First-principles data

Compound	Case	Functional	Remark	Result
non-crystalline In₂O₃	In atom (bonded to 6 O; 2.73 Å from the defect) at interstitial H (charge -1; as a hydroxyl; nearest metals In at 2.5 Å, In at 2.6 Å, In at 2.7 Å, In at 2.9 Å and In at 3.0 Å)	LAK on r2SCAN geometries	such values missed their lab check, which had only other elements; a learned potential made the glass; it may ionize in a larger cell; metals trap two of the electrons, and in HSE06 such forms are almost never as stable as charge +1	quadrupole coupling C_Q of ¹¹⁵In -159 MHz
amorphous oxide with a metal composition of In:Ga:Zn = 2:1:2	In atom (bonded to 5 O at 2.03 to 2.53 Å), defect-free, melt-quenched sample 7	DFT-r2SCAN	such values missed their lab check, which had only other elements; a learned potential made the glass	quadrupole coupling C_Q of ¹¹⁵In -196 MHz; field-gradient asymmetry η 0.17
amorphous oxide with a metal composition of In:Ga:Zn = 2:3:1	In atom (bonded to 6 O; 3.68 Å from the defect) at interstitial H (charge -1; as H on metal; nearest metals Ga at 1.9 Å, Ga at 2.0 Å, In at 2.0 Å, Zn at 2.6 Å and In at 3.3 Å)	LAK on r2SCAN geometries	such values missed their lab check, which had only other elements; a learned potential made the glass; usually not the lowest form at this charge	quadrupole coupling C_Q of ¹¹⁵In 102 MHz
amorphous oxide of In and Ga in the atomic ratio 1:2	In atom (bonded to 5 O; 3.33 Å from the defect) at an O vacancy (charge +2; the missing O was bonded to 3 Ga; nearest metals Ga at 1.9 Å, Ga at 2.1 Å, Ga at 2.4 Å, Ga at 3.1 Å and In at 3.3 Å)	HSE06 on r2SCAN geometries	such values missed their lab check, which had only other elements; a learned potential made the glass	quadrupole coupling C_Q of ¹¹⁵In 264 MHz
amorphous oxide of In and Ga in the atomic ratio 3:1	In atom (bonded to 6 O; 3.91 Å from the defect) at an O vacancy holding two H (charge 0; as two H on metals; the missing O was bonded to 3 In and 1 Ga; nearest metals In at 2.1 Å, Ga at 2.2 Å, In at 2.3 Å, In at 2.4 Å and In at 3.3 Å)	HSE06 on r2SCAN geometries	such values missed their lab check, which had only other elements; a learned potential made the glass	quadrupole coupling C_Q of ¹¹⁵In -170 MHz
amorphous oxide of In and Zn in the atomic ratio 5:1	In atom (bonded to 5 O; 2.32 Å from the defect) at an O vacancy holding two H (charge +2; as one H on metal and a hydroxyl; the missing O was bonded to 3 In; nearest metals In at 2.0 Å, In at 2.1 Å, In at 2.3 Å, Zn at 3.4 Å and In at 3.6 Å)	HSE06 on r2SCAN geometries	such values missed their lab check, which had only other elements; a learned potential made the glass	quadrupole coupling C_Q of ¹¹⁵In 406 MHz
amorphous oxide of In and Ga in the atomic ratio 2:1	In atom (bonded to 6 O; 3.38 Å from the defect) (the higher in coupling of 2 such) at an O vacancy (charge 0; the missing O was bonded to 2 In and 1 Ga; nearest metals In at 1.7 Å, Ga at 1.9 Å, In at 2.4 Å, In at 3.4 Å and In at 3.4 Å)	DFT-r2SCAN	such values missed their lab check, which had only other elements; a learned potential made the glass; it may ionize in a larger cell	quadrupole coupling C_Q of ¹¹⁵In 141 MHz; field-gradient asymmetry η 0.26
amorphous oxide of In and Zn in the atomic ratio 2:1	In atom (bonded to 6 O; 3.69 Å from the defect) at interstitial H (charge -1; as H on metal; nearest metals Zn at 1.7 Å, In at 1.9 Å, Zn at 2.8 Å, Zn at 3.0 Å and Zn at 3.4 Å)	DFT-r2SCAN	such values missed their lab check, which had only other elements; a learned potential made the glass; usually not the lowest form at this charge; includes a lasting rearrangement of the glass	quadrupole coupling C_Q of ¹¹⁵In 176 MHz; field-gradient asymmetry η 0.62
amorphous In-Ga-Zn oxide (In:Ga:Zn = 10:1:1)	In atom (neighbours O at 2.08, 2.14, 2.24 and 2.28 Å; H at 1.87 Å; nearest metal In at 3.12 Å; 1.87 Å from the defect) at an O vacancy holding one H (charge +1; as H on metal; the missing O was bonded to 3 In and 1 Zn; nearest metals In at 2.2 Å, In at 2.3 Å, Zn at 2.7 Å, In at 2.7 Å and Zn at 3.6 Å)	DFT-r2SCAN	such values missed their lab check, which had only other elements; a learned potential made the glass	quadrupole coupling C_Q of ¹¹⁵In 139 MHz; field-gradient asymmetry η 0.59
amorphous oxide with a metal composition of In:Ga:Zn = 2:1:3	In atom (with a share of the trapped electrons; neighbours O at 2.17, 2.24, 2.27, 2.28 and 2.42 Å; nearest metal Zn at 2.87 Å; 4.22 Å from the defect) at interstitial H (charge -1; as a hydroxyl; nearest metals Zn at 2.3 Å, Zn at 2.4 Å, Ga at 2.7 Å, Zn at 2.9 Å and Ga at 3.0 Å)	LAK on r2SCAN geometries	such values missed their lab check, which had only other elements; a learned potential made the glass; it may ionize in a larger cell; metals trap two of the electrons, and in HSE06 such forms are almost never as stable as charge +1	quadrupole coupling C_Q of ¹¹⁵In 199 MHz; field-gradient asymmetry η 0.81
amorphous In-Ga-Zn oxide (In:Ga:Zn = 3:1:1)	In atom (bonded to 6 O; 3.89 Å from the defect) at interstitial H (charge +1; as a hydroxyl; nearest metals In at 2.3 Å, In at 2.6 Å, In at 2.7 Å, In at 2.9 Å and In at 3.3 Å)	HSE06 on r2SCAN geometries	such values missed their lab check, which had only other elements; a learned potential made the glass; includes a lasting rearrangement of the glass	quadrupole coupling C_Q of ¹¹⁵In -234 MHz
amorphous In-Ga-Zn oxide (In:Ga:Zn = 3:2:1)	In atom (bonded to 6 O; 2.65 Å from the defect) at an O vacancy (charge +2; the missing O was bonded to 1 In, 1 Ga and 2 Zn; nearest metals Ga at 2.3 Å, Zn at 2.3 Å, Zn at 2.5 Å, In at 2.6 Å and Zn at 3.1 Å)	DFT-r2SCAN	such values missed their lab check, which had only other elements; a learned potential made the glass	quadrupole coupling C_Q of ¹¹⁵In -210 MHz; field-gradient asymmetry η 0.59
amorphous In-Ga-Zn oxide (In:Ga:Zn = 4:1:1)	In atom (bonded to 5 O; to 6 O without the defect; 2.55 Å from the defect) at an O vacancy with one H 2.6 Å away (charge -1; as H on metal; the missing O was bonded to 3 In and 1 Zn; the metals nearest to the vacant site are Ga at 1.7 Å, In at 1.7 Å, In at 2.5 Å, In at 2.9 Å and Zn at 3.2 Å)	HSE06 on r2SCAN geometries	such values missed their lab check, which had only other elements; a learned potential made the glass; metals trap two of the electrons, and in HSE06 such forms are almost never as stable as charge +1	quadrupole coupling C_Q of ¹¹⁵In 419 MHz
amorphous oxide with a metal composition of In:Ga:Zn = 3:1:2	In atom (bonded to 6 O; to 5 O without the defect; 2.93 Å from the defect) at an O vacancy (charge +2; the missing O was bonded to 2 In, 1 Ga and 1 Zn; nearest metals In at 1.9 Å, Ga at 2.0 Å, In at 2.6 Å, In at 2.9 Å and Zn at 3.2 Å)	LAK on r2SCAN geometries	such values missed their lab check, which had only other elements; a learned potential made the glass; includes a lasting rearrangement of the glass	quadrupole coupling C_Q of ¹¹⁵In 202 MHz
amorphous oxide with a metal composition of In:Ga:Zn = 5:1:6	In atom (bonded to 6 O; 2.75 Å from the defect) at interstitial H (charge +1; as a hydroxyl; nearest metals Zn at 2.4 Å, Ga at 2.6 Å, Zn at 2.6 Å, Zn at 2.7 Å and In at 2.8 Å)	LAK on r2SCAN geometries	such values missed their lab check, which had only other elements; a learned potential made the glass	quadrupole coupling C_Q of ¹¹⁵In 187 MHz
amorphous oxide of In and Ga in the atomic ratio 1:1	In atom (bonded to 6 O at 2.05 to 2.59 Å), defect-free, melt-quenched sample 5	HSE06 on r2SCAN geometries	such values missed their lab check, which had only other elements; a learned potential made the glass; the sign means little, as η is near 1	quadrupole coupling C_Q of ¹¹⁵In -70 MHz
amorphous oxide of In and Ga in the atomic ratio 1:5	In atom (bonded to 5 O at 2.05 to 2.19 Å), defect-free, melt-quenched sample 5	HSE06 on r2SCAN geometries	such values missed their lab check, which had only other elements; a learned potential made the glass	quadrupole coupling C_Q of ¹¹⁵In 144 MHz
non-crystalline InGaZnO₄	In atom (bonded to 4 O; to 6 O without the defect; 2.84 Å from the defect) at interstitial H (charge +1; as a hydroxyl; nearest metals Ga at 2.5 Å, Ga at 2.5 Å, In at 2.8 Å, In at 2.8 Å and Ga at 3.2 Å)	DFT-r2SCAN	such values missed their lab check, which had only other elements; a learned potential made the glass; includes a lasting rearrangement of the glass	quadrupole coupling C_Q of ¹¹⁵In -431 MHz; field-gradient asymmetry η 0.24